When LaCu$_{2}$Si$_{2}$ (I4/mmm) ((110) surface orientation, [1-11] transport direction, no grain boundaries, purely diffuse surface scattering) is calculated with r2SCAN + a Boltzmann size-effect model (remark: not checked against measurements; its bulk resistivity comes from a calculation that missed its lab check), the 295 K resistivity of a square nanowire, 5 nm × 5 nm cross-section is 38.0 μΩ cm, the 295 K resistivity of a square nanowire, 10 nm × 10 nm cross-section is 25.5 μΩ cm and the 295 K resistivity of a square nanowire, 20 nm × 20 nm cross-section is 18.9 μΩ cm.